DFT results

compound & symmetry & method & magnetic moment per atom [μB per atom] \\
\hline
Mn2FeTaO6 & R3 & DFT-r2SCAN & 0.00 \\